| Formula | Case | Method | Remark | avg. bond length (stretching bonds) [Å] | k_∥ (Cartesian, interatomic, along the bond) [eV/Å²] |
|---|---|---|---|---|---|
| (101) surface of α-cristobalite SiO2 with 4.9 Q³ silanols/nm² | band of the symmetric C-H stretch of CH3 bonded to C (2 modes per cell) at the reacting site after the step O-H* + Hf(MeCp)2Me(OMe) → O-Hf(MeCp)2Me* + MeOH, 1.6 nm² cell | r2SCAN+rVV10 | the product may have lower forms | 1.094 | 29.6 |